[r2SCAN+rVV10 with HSE06 band edges] film of Pm-3m Ni3Ge(100) on P-3m1 PtS2(0001) (remark: this method failed a lab check: a barrier's change between two metals on one substrate): n-type SBH = 0.605 eV, p-type SBH = 0.595 eV
[r2SCAN+rVV10 with HSE06 band edges] film of R-3m Bi(01-15) on R-3m B6P(10-11) (remark: this method failed a lab check: a barrier's change between two metals on one substrate): n-type SBH = 1.72 eV, p-type SBH = 1.48 eV
[r2SCAN+rVV10 with HSE06 band edges] film of Fm-3m Yb(110) on F-43m InSb(110) (remark: this method failed a lab check: a barrier's change between two metals on one substrate): n-type SBH = -0.194 eV, p-type SBH = 0.283 eV
[r2SCAN+rVV10 with HSE06 band edges] P-3m1 PtSe2(0001) on R-3m SrNiF6(11-20) (remark: this method failed a lab check: a barrier's change between two metals on one substrate): n-type SBH = 0.537 eV, p-type SBH = 3.30 eV
[r2SCAN with HSE06 band edges] NiSi2 on an InP(001) substrate (remark: this method failed a lab check: a barrier's change between two contacts on one III–V crystal; this method failed a lab check: a barrier's change between two nitrides or other such compounds on Si or Ge): n-type SBH = 0.426 eV, p-type SBH = 0.910 eV
[r2SCAN with HSE06 band edges] Cu on Ga2AsP(110) (remark: this method failed a lab check: a barrier's change between two contacts on one III–V crystal; this method failed a lab check: a barrier's change between two nitrides or other such compounds on Si or Ge): n-type SBH = 1.00 eV, p-type SBH = 0.807 eV
[r2SCAN+rVV10 with HSE06 band edges] Fm-3m Al(111) on P-3m1 Ge2As2Te5(0001) (remark: this method failed a lab check: a barrier's change between two metals on one substrate): n-type SBH = 0.0258 eV, p-type SBH = 0.426 eV
[r2SCAN+rVV10 with HSE06 band edges] film of Pnma Cr3C(011) on I4/mmm Ba4As2O(001) (remark: this method failed a lab check: a barrier's change between two metals on one substrate): n-type SBH = -0.0664 eV, p-type SBH = 1.20 eV
[r2SCAN+rVV10 with HSE06 band edges] film of R32 Ni3S2(10-11) on P63/mmc CuScO2(11-20) (remark: this method failed a lab check: a barrier's change between two metals on one substrate): n-type SBH = 2.53 eV, p-type SBH = 1.12 eV
[r2SCAN+rVV10 with HSE06 band edges] film of R-3c Ti2O3(0001) on P-4m2 CdZnTe2(100) [zincblende (110)] (remark: this method failed a lab check: a barrier's change between two metals on one substrate): n-type SBH = 0.232 eV, p-type SBH = 1.30 eV
[r2SCAN with HSE06 band edges] Ti on an AlGaAs2(001) substrate (remark: this method failed a lab check: a barrier's change between two contacts on one III–V crystal; this method failed a lab check: a barrier's change between two nitrides or other such compounds on Si or Ge): n-type SBH = 0.734 eV, p-type SBH = 1.01 eV
[r2SCAN+rVV10 with HSE06 band edges] film of Im-3m Ta(110) on I-42d SiO2(110), fit 4 (remark: this method failed a lab check: a barrier's change between two metals on one substrate): n-type SBH = 2.97 eV, p-type SBH = 4.85 eV
[r2SCAN+rVV10 with HSE06 band edges] film of I41/amd Sn(101) on F-43m BAs(110), fit 3 (remark: this method failed a lab check: a barrier's change between two metals on one substrate): n-type SBH = 1.56 eV, p-type SBH = 0.199 eV
[r2SCAN+rVV10 with HSE06 band edges] film of Fd-3m LiZn(100) on P63/mmc MgMoN2(10-12) (remark: this method failed a lab check: a barrier's change between two metals on one substrate): n-type SBH = 1.18 eV, p-type SBH = 0.0956 eV
[r2SCAN+rVV10 with HSE06 band edges] CoAl(110) deposited on BaO-terminated BaZrO3(001) (cubic perovskite structure): n-type SBH = 1.77 eV
[r2SCAN+rVV10 with HSE06 band edges] film of Im-3m Fe(110) on P3121 Te(10-10) (remark: this method failed a lab check: a barrier's change between two metals on one substrate): n-type SBH = 0.303 eV, p-type SBH = 0.108 eV